Calculated properties

- a shorted capacitor of tetragonal (P4mm) PbZr0.5Ti0.5O3 (001) between TiC(001) electrodes, 17 cation planes thick, ending in (Zr,Ti)O2, ordered alloy, rock-salt TiC strained to fit the film, abrupt single-domain model: LDA on r2SCAN+rVV10 geometries (remark: not checked against measurements; the electrode is strained by up to 7.7%; carriers spilled into the film in r2SCAN+rVV10, so barriers and fields reflect a pinned band edge, not the interface) out-of-plane electric field in the film (negative if it opposes the polarization) -3.1 MV/cm